AlFeLa$_{2}$O$_{6}$ in P4/mmm / LDA / density of states within about 0.2 eV of the Fermi level 0.254 states/eV per atom / spin polarisation near the Fermi level -58.09 % / largest spin moment on one atom 1.997 μB
ordered Ga$_{0.5}$Al$_{0.5}$BN$_{2}$ in P3m1, at 8 GPa / PBE+D3(BJ) / density of states within about 0.2 eV of the Fermi level 0.368 states/eV per atom
murashkoite (FeP), +1% biaxial strain in the (010) plane / WC (remark: doubtful) / density of states within about 0.2 eV of the Fermi level 0.225 states/eV per atom
NbPScSe$_{2}$ in R3m / LDA / density of states within about 0.2 eV of the Fermi level 0.426 states/eV per atom
GeP$_{2}$Yb in P3m1 / PW91 (remark: doubtful: the cell's symmetry or starting geometry may have kept it from a lower structure) / density of states within about 0.2 eV of the Fermi level 1.170 states/eV per atom / mean Fermi velocity 1.268 10⁵ m/s
CdI2-type PtSe$_{2}$, -1% biaxial strain in the (0001) plane / vdW-DF-cx / density of states within about 0.2 eV of the Fermi level 0.214 states/eV per atom / energy relative to the unstrained cell 2.107 meV/atom / mean in-plane stress, positive in tension -1.654 GPa
MoNbS$_{6}$W in Cm, +2% biaxial strain in the (100) plane, other dimensions held / PBE+D3(BJ) / density of states within about 0.2 eV of the Fermi level 0.315 states/eV per atom / energy relative to the unstrained cell 7.974 meV/atom / mean in-plane stress, positive in tension 3.770 GPa
Cu$_{3}$O$_{4}$Ti in P2/m, at 3 GPa / PBEsol / density of states within about 0.2 eV of the Fermi level 0.234 states/eV per atom / spin polarisation near the Fermi level -47.11 % / largest spin moment on one atom 0.505 μB
HfTa in Cm / PBEsol / density of states within about 0.2 eV of the Fermi level 1.427 states/eV per atom
AgClNiP in R3m / r2SCAN (remark: doubtful: the average over energy may be far from the value at the Fermi level itself, and can even change the other way) / density of states within about 0.2 eV of the Fermi level 0.619 states/eV per atom
AuNb$_{6}$Pt in Pm-3, -0.8% biaxial strain in the (001) plane / PBE / density of states within about 0.2 eV of the Fermi level 1.214 states/eV per atom / energy relative to the unstrained cell 3.375 meV/atom / mean in-plane stress, positive in tension -3.468 GPa
MoW$_{2}$Zr in P2/m, at 20 GPa / PBE / density of states within about 0.2 eV of the Fermi level 0.674 states/eV per atom / mean Fermi velocity 5.624 10⁵ m/s
TiNb2CN2 in P3m1, +2.4% uniaxial strain along [11-20] / PBEsol / density of states within about 0.2 eV of the Fermi level 0.447 states/eV per atom / energy relative to the unstrained cell 6.058 meV/atom / uniaxial stress, positive in tension 8.495 GPa
NiPt in Pm-3m, at 1.5 GPa / PBE / density of states within about 0.2 eV of the Fermi level 1.617 states/eV per atom / mean Fermi velocity 3.279 10⁵ m/s
Nb$_{2}$P$_{3}$Ta in I4/mmm / PBE / density of states within about 0.2 eV of the Fermi level 0.765 states/eV per atom
Al$_{2}$PtRh in P4/mmm, -2.25% biaxial strain in the (001) plane, other dimensions held / PBE / density of states within about 0.2 eV of the Fermi level 0.433 states/eV per atom / mean Fermi velocity 5.432 10⁵ m/s
HgPb$_{4}$Pt in I422 / revPBE / density of states within about 0.2 eV of the Fermi level 0.411 states/eV per atom
BCr in Cmcm, +2% uniaxial strain along [010] / r2SCAN / density of states within about 0.2 eV of the Fermi level 0.615 states/eV per atom / mean Fermi velocity 3.579 10⁵ m/s / energy relative to the unstrained cell 5.620 meV/atom / uniaxial stress, positive in tension 10.55 GPa
ScTi6Mo in P-6m2 / PBE / density of states within about 0.2 eV of the Fermi level 1.368 states/eV per atom
CTe$_{2}$Ti$_{2}$ in I4/mmm, at 6 GPa / RPBE / density of states within about 0.2 eV of the Fermi level 0.662 states/eV per atom
VCo3N in Pm-3m, +1.5% biaxial strain in the (001) plane, other dimensions held / PBE / density of states within about 0.2 eV of the Fermi level 1.081 states/eV per atom / spin polarisation near the Fermi level 37.67 % / largest spin moment on one atom 1.236 μB / energy relative to the unstrained cell 7.260 meV/atom / mean in-plane stress, positive in tension 7.339 GPa
WHfS3Te in P3m1, at 0.5 GPa / r²SCAN+rVV10 / density of states within about 0.2 eV of the Fermi level 0.397 states/eV per atom
AlB2N2P in Cm / PW91 / density of states within about 0.2 eV of the Fermi level 0.098 states/eV per atom
V2O2Se in I41md, at 4.5 GPa / PBEsol / density of states within about 0.2 eV of the Fermi level 0.844 states/eV per atom
Mo2N in I41/amd, +3.6% biaxial strain in the (001) plane / PBEsol / density of states within about 0.2 eV of the Fermi level 0.666 states/eV per atom / energy relative to the unstrained cell 46.12 meV/atom / mean in-plane stress, positive in tension 16.49 GPa
TiSnTaS6 in P3m1, +2% biaxial strain in the (0001) plane / r²SCAN+D3(BJ) / density of states within about 0.2 eV of the Fermi level 0.322 states/eV per atom / energy relative to the unstrained cell 9.110 meV/atom / mean in-plane stress, positive in tension 3.539 GPa
NbO$_{4}$V in Cmmm / PBE / density of states within about 0.2 eV of the Fermi level 0.565 states/eV per atom / spin polarisation near the Fermi level 82.99 % / largest spin moment on one atom 1.494 μB
CoNiSi$_{4}$ in P4/mmm / LDA / density of states within about 0.2 eV of the Fermi level 0.180 states/eV per atom
FeNi$_{2}$Pt in Pmmm / PBEsol / density of states within about 0.2 eV of the Fermi level 1.047 states/eV per atom / mean Fermi velocity 2.723 10⁵ m/s / spin polarisation near the Fermi level -51.44 % / largest spin moment on one atom 2.793 μB
NiSi in Pmmn, +2.4% biaxial strain in the (010) plane / LDA / density of states within about 0.2 eV of the Fermi level 0.291 states/eV per atom / mean Fermi velocity 5.849 10⁵ m/s / energy relative to the unstrained cell 9.068 meV/atom / mean in-plane stress, positive in tension 5.067 GPa
Co$_{3}$Ni$_{2}$Pd$_{2}$ in R3m, +1.6% biaxial strain in the (0001) plane / PBE / density of states within about 0.2 eV of the Fermi level 1.358 states/eV per atom / spin polarisation near the Fermi level -74.15 % / largest spin moment on one atom 1.875 μB / energy relative to the unstrained cell 7.280 meV/atom / mean in-plane stress, positive in tension 5.579 GPa
Sm-Pd-Ga compound SmPdGa₃ in I4̄m2 / r2SCAN / density of states within about 0.2 eV of the Fermi level 0.962 states/eV per atom / spin polarisation near the Fermi level 52.89 % / largest spin moment on one atom 5.333 μB